First-principles data

Within ωB97M-V//ωB97X-D3(BJ), gaseous SiH3(OEt) (name: ethoxysilane) (remark: not checked against measurements) is found to have a vertical ionization energy of 10.46 eV and an adiabatic ionization energy of 9.89 eV.
the perovskite polymorph of BaZrO3 (biaxially strained (110) film, ε = 0%, space group C2/c, pseudo-cubic frame with a ≤ b) was studied in r2SCAN+rVV10 (remark: not checked against measurements; its symmetry isn't settled), where its lattice constant a equals 4.192 Å, its lattice constant b equals 4.196 Å, its lattice constant c equals 4.194 Å, its volume per formula unit equals 73.78 Å³ and its mean bond angle at the anions that join octahedra equals 176.7 degrees.
Within HSE06-D3(BJ)//r2SCAN+rVV10, the reaction O-[C3H9Si]* + Ru(acac)3 → O-Ru(acac)2* + [C3H9Si]acac (Ru(acac)3 = tris(acetylacetonato)ruthenium) at a full inhibitor layer of (dimethylamino)trimethylsilane (bound by SiMe3(NMe2) + H* → SiC3H9* + C2H7N; 2.8 per nm²) on amorphous SiO2 with 4.1 OH/nm² (supercell area of 1.45 nm²) (remark: not checked against measurements; crowded by its periodic images; from a constrained structure, not a true saddle; one patch of a glass that a learned potential made; the slab has a lower form) is found to have an activation barrier (from the adsorbed state) of 4.51 eV.
Within r2SCAN+rVV10, a surface Ru atom (bonded to H, 6 Al and 4 Ru, and to C and Zn of the adsorbate; 0.2 Å above the adsorbate-free surface's top heavy atom; one of 2 alike) beside intact adsorbed ZnEt2 on clean RuAl(110) (1.00 nm⁻² coverage) (remark: at best metastable, as a reacted form is lower) is found to have a bond length Ru-Zn (to the adsorbate) of 2.65 Å.
Within PBEsol, the band of the Mo-Cl stretch of Cl bonded to Mo (mixed with the motion of the slab's own bonds; one mode per cell) at the reacting site after the step Si-H* + MoCl5 → Si-MoCl4* + HCl on 2×1-reconstructed (100) face of silicon with one hydrogen atom chemisorbed on every dimer atom (simulation cell of 1.2 nm²) (remark: the product may have lower forms; less sure, as it couples to atoms that were held) is found to have a harmonic wavenumber of 297 cm-1.
Within r2SCAN ΔSCF, a V_{O} center in α-quartz germania (charge +2, atom: O with 3 Ge at 1.87 to 1.93 Å, 1.9 Å from the defect) (remark: such values missed their lab check) is found to have a core-level O 1s binding-energy shift (relative to the perfect crystal) of 2.47 eV, an initial-state part of the O 1s shift (relative to the perfect crystal) of 2.79 eV and a final-state (screening) part of the O 1s shift (relative to the perfect crystal) of -0.32 eV.
Within PBE0-D3(BJ), gaseous Hf(NMe2)3(OtBu) is found to have a dipole moment of 0.62 D, a HOMO energy of -5.82 eV, a calculated HOMO-LUMO gap of 5.50 eV, a zero-point energy of 968.2 kJ/mol, a standard entropy at 298 K of 685 J/(mol K) and a harmonic wavenumber of the strongest infrared band of 2963 cm-1.
Within RPBE//r2SCAN+rVV10, the removal of one surface atom as AlO(g) on aluminum (110) surface, bare before adsorption, with 4.4 × 10¹⁴ O atoms/cm² adsorbed (cell area 0.90 nm²) (remark: not checked against measurements; a rebuilt layer, which a real surface needn't reach; an upper bound) is found to have a removal energy (at the easiest site found, with any ligands taken from the surface) of 5.15 eV.